Sn3N4 (I4_1/amd), point defect In_Sn (4-fold site), 1 of 12 replaced by mBJ => total spin magnetic moment of the cell 1 μ_B, maximum site-projected spin moment 0.133 μ_B
MnZnAl4Te8 (P1), neutral Al vacancy (site 2 of 2), 28-atom cell by DFT (r2SCAN) => total spin magnetic moment of the cell 7 μ_B, maximum site-projected spin moment 4.102 μ_B
ScTeCl, point defect Si_Sc in a sheet, biaxial strain ε∥ = +1%, Si doping level 14.3% by DFT (PBE) => total spin magnetic moment of the cell 1 μ_B, maximum site-projected spin moment 0.209 μ_B
In5AlN6 (R3), neutral In vacancy (site 1 of 3), 24-atom cell by DFT (PBE) => total spin magnetic moment of the cell 3 μ_B, maximum site-projected spin moment 0.790 μ_B
ordered Hf0.5Zr0.5SiO4 (C2/m), neutral point defect V_Si, 36 atoms per supercell by DFT (LDA) => total spin magnetic moment of the cell 2.001 μ_B, maximum site-projected spin moment 0.552 μ_B
GaAl5P2As4 (Cm), neutral point defect V_Al (site 2 of 3), 36 atoms per supercell by DFT (r2SCAN) (remark: doubtful: the moment doesn't fit the electron count, so bands are partly filled on this k-mesh) => total spin magnetic moment of the cell 2.408 μ_B, maximum site-projected spin moment 0.236 μ_B
defect chalcopyrite HgGa2Se4 (I-4), point defect Sb_Se, 1 of 20 replaced by DFT (PBEsol) => total spin magnetic moment of the cell 1 μ_B, maximum site-projected spin moment 0.189 μ_B
w-AlN, point defect Zn_Al, with 5.56% zinc by DFT (PBEsol) => total spin magnetic moment of the cell 0.926 μ_B, maximum site-projected spin moment 0.081 μ_B
ordered PtSe0.25S1.75, point defect Cl_S (site 1 of 3) in a sheet, 1 of 21 replaced by hybrid DFT (HSE06) (remark: doubtful) => total spin magnetic moment of the cell 1 μ_B
Li2ZnGeO4 (Pc), point defect N_O (site 3 of 4), with 6.25% nitrogen by DFT (PBEsol) => total spin magnetic moment of the cell 0.998 μ_B, maximum site-projected spin moment 0.525 μ_B
AlB3N4 (Amm2), neutral point defect V_B (site 1 of 2), 48 atoms per supercell by TPSS => total spin magnetic moment of the cell 3 μ_B, maximum site-projected spin moment 0.493 μ_B
LuScSi2O7 (C2), point defect Cl_O (site 4 of 4), 1 of 21 replaced by DFT (r2SCAN) => total spin magnetic moment of the cell 1 μ_B, maximum site-projected spin moment 0.447 μ_B